{"compound": "alpha-Al₂O₃", "space_group": "R3̄c", "system": "point defect Nb_Al, charge -1, spin 3/2, about C3 symmetry, nucleus: Al with 6 O at 1.87 to 1.98 Å, 2.68 Å from the atom with the most spin", "method": "HSE", "quadrupole coupling constant CQ(²⁷Al) [MHz]": 1.90, "nuclear quadrupole coupling asymmetry η": 0.00, "N↑ − N↓ in the atom's Voronoi cell [electrons]": 0.016, "atomic s spin population ρs (PAW sphere) [electrons]": -0.001, "PAW-sphere p spin population of the atom [electrons]": 0.001, "d-projected spin magnetization within the atom's PAW sphere [electrons]": 0.004}
{"compound": "wurtzite AlN", "system": "point defect Cr_Al, charge 0, spin 3/2, about Cs symmetry, nucleus: Al with 4 N at 1.85 to 1.90 Å, 3.15 Å from the atom with the most spin, mean of 2 alike", "method": "HSE", "quadrupole coupling constant CQ(²⁷Al) [MHz]": 1.97, "nuclear quadrupole coupling asymmetry η": 0.89, "N↑ − N↓ in the atom's Voronoi cell [electrons]": 0.014, "atomic s spin population ρs (PAW sphere) [electrons]": 0.002, "PAW-sphere p spin population of the atom [electrons]": 0.003, "d-projected spin magnetization within the atom's PAW sphere [electrons]": 0.003}